Calculated properties

ZrN (Fm-3m), in tension along [221], other stresses relaxed | r2SCAN | distance between the Zr-N neighbours that the load stretches most (at 27.5% tensile strain) 2.576 Å | distance between the Zr-N neighbours that the load stretches most (at 30% tensile strain) 2.610 Å | distance between the Zr-N neighbours that the load stretches most (at 32.5% tensile strain) 2.647 Å | distance between the Zr-N neighbours that the load stretches most (at 35% tensile strain) 2.684 Å | distance between the Zr-N neighbours that the load stretches most (at 37.5% tensile strain) 2.721 Å